[r²SCAN] Ca2Au4ZnSn3 (space group No. 115): calculated density = 9.30 g/cc
[r²SCAN] Bi2TiO5 (space group No. 62): calculated density = 7.41 g/cc
[r²SCAN] Ba2Pt4ZnGe3 (space group No. 115): calculated density = 10.7 g/cc
[r2SCAN+U] wolframite-type FeVO4 (space group No. 13) (remark: elastically unstable): calculated density = 4.76 g/cc; vs lab value: FeVO4 (P-1): density 3.6 g/cm³
[r2SCAN+rVV10] C12H8Br2N4Ni (space group Fdd2): calculated density = 2.16 g/cc
[r²SCAN] In2Ga3Sn (space group C2/c): calculated density = 6.79 g/cc
[r2SCAN+rVV10] BaSn2O3 (space group No. 12): calculated density = 5.98 g/cc
[r²SCAN] Fr2K(CO3)2 (space group C2/m): calculated density = 4.85 g/cc